Computed values

Formula & Symmetry & System & Method & Remark & Result \\
\hline
Be3ZnS2Te2 & R3m & - & r²SCAN & - & formation energy -0.71 eV per atom \\
Fe4Co3Ni & No. 65 & [010] axis strained uniaxially by -0.75% & PBE & - & lattice constant a 5.675 Å; lattice constant b 11.18 Å; lattice constant c 2.893 Å; density 8.300 g/cm³; mean distance to the nearest neighbour 2.456 Å; shortest distance from Ni to its first shell of neighbours 2.475 Å \\
CaPdCoSb2 & I-4m2 & on the lattice of CaPdCoAs2 & PBE & - & density of states within about 0.4 eV of the Fermi level 0.645 states/eV per atom; largest spin moment on one atom 0.768 μB \\
ordered Sn0.5Ge0.5S2 & No. 65 & - & MACE-MPA-0 (machine-learned potential) & - & volume 22.2 Å³ per atom \\
TiNbAl6 & No. 65 & - & PET-MAD-S 1.6 (machine-learned potential) & - & volume 15.7 Å³ per atom \\
VPtNi & Pmmm & - & MACE-MPA-0 (machine-learned potential) & - & formation energy -0.39 eV per atom \\
Ga7AlN2P6 & No. 160 & - & r²SCAN & - & volume 17.8 Å³ per atom \\
ordered Sn0.25Si0.75 & No. 115 & [110] axis strained uniaxially by +0.75% & revPBE & without LO-TO splitting & highest zone-center phonon 434 cm⁻¹ \\